Computed values

Calculations on Ni3O(OH)4 (space group P-3m1) with r2SCAN+U+rVV10 shifted to the HSE06 gap yield a refractive index at 589 nm (E ⊥ c) of 1.88 and a refractive index n in the crystallographic c direction at λ = 589 nm of 1.87.

Calculations on Sr3IO6 (space group R-3) with r2SCAN shifted to the HSE06 gap yield a refractive index at 589 nm (E ⊥ c) of 2.08 and a refractive index n in the crystallographic c direction at λ = 589 nm of 2.00.

Calculations on Cs3Pd2Cl7 (space group I4/mmm) with r2SCAN+rVV10 shifted to the HSE06 gap yield a refractive index at 589 nm (E ⊥ c) of 5.12 and a refractive index n in the crystallographic c direction at λ = 589 nm of 2.79.

With r2SCAN shifted to the HSE06 gap, we obtain for Ca9Ga10Nb2Si6O42 (space group P1) a refractive index n for 589 nm light polarised at 51° to the c axis of 1.87, a refractive index n for 589 nm light polarised at 39° to the c axis of 1.93 and a n(589 nm) at 39° from the a axis of 2.05.

Calculations on SrNiF5 (space group C2/c) with r2SCAN+U shifted to the HSE06 gap yield a refractive index n in the crystallographic c direction at λ = 589 nm of 1.51, a n_b(589 nm) of 1.56 and a refractive index along a* (λ = 589 nm) of 1.61.

With r2SCAN+rVV10 shifted to the HSE06 gap, we obtain for Sr3PbTe4 (space group P4/mmm) a refractive index at 589 nm (E ⊥ c) of 4.39 and a refractive index n in the crystallographic c direction at λ = 589 nm of 2.95.

With r2SCAN shifted to the HSE06 gap, we obtain for Nb3AsP6O24 (space group R3) a refractive index at 589 nm (E ⊥ c) of 1.92 and a refractive index n in the crystallographic c direction at λ = 589 nm of 1.90.

Calculations on TlLu(CO3)2 (space group C2/c) with r2SCAN shifted to the HSE06 gap + SOC yield a refractive index n for 589 nm light polarised at 28° to the c axis of 1.73, a n_b(589 nm) of 1.86 and a n(589 nm) at 46° from the a axis of 1.88.

With r2SCAN+rVV10 shifted to the HSE06 gap, we obtain for Cs2RbMgI5 (space group Immm) a refractive index for 589 nm light polarised parallel to the a-axis of 1.86, a n_b(589 nm) of 1.85 and a refractive index n in the crystallographic c direction at λ = 589 nm of 1.87.

Calculations on RbK3Os2O6 (space group P-3) with r2SCAN shifted to the HSE06 gap yield a refractive index at 589 nm (E ⊥ c) of 1.80 and a refractive index n in the crystallographic c direction at λ = 589 nm of 1.70.

Calculations on DyP5 (space group P2_1/m) with r2SCAN shifted to the HSE06 gap yield a refractive index n in the crystallographic c direction at λ = 589 nm of 3.48, a n_b(589 nm) of 3.79 and a refractive index along a* (λ = 589 nm) of 3.91.

With r2SCAN shifted to the HSE06 gap, we obtain for NaCoNp2O8 (space group Cmmm) a refractive index for 589 nm light polarised parallel to the a-axis of 2.42, a n_b(589 nm) of 2.52 and a refractive index n in the crystallographic c direction at λ = 589 nm of 2.46.

Calculations on BaGaThN3 (space group P2_1/m) with r2SCAN shifted to the HSE06 gap yield a refractive index n for 589 nm light polarised at 28° to the c axis of 2.41, a n(589 nm) at 38° from the a axis of 2.56 and a n_b(589 nm) of 2.60.

With r2SCAN+rVV10 shifted to the HSE06 gap, we obtain for Tl2NbBr6 (space group P2_1/c) a refractive index n for 589 nm light polarised at 20° to the c axis of 2.04, a n(589 nm) at 13° from the a axis of 2.25 and a n_b(589 nm) of 2.26.

With r2SCAN+rVV10 shifted to the HSE06 gap, we obtain for C6H4N2Se (space group P2_1/c) a n_b(589 nm) of 1.66, a refractive index n for 589 nm light polarised at 5° to the c axis of 1.99 and a 589 nm index of refraction with vibration direction approximately normal to (100) of 2.10.

Calculations on K2MgNiF6 (space group P4/mmm) with r2SCAN+U shifted to the HSE06 gap yield a refractive index at 589 nm (E ⊥ c) of 1.47 and a refractive index n in the crystallographic c direction at λ = 589 nm of 1.46.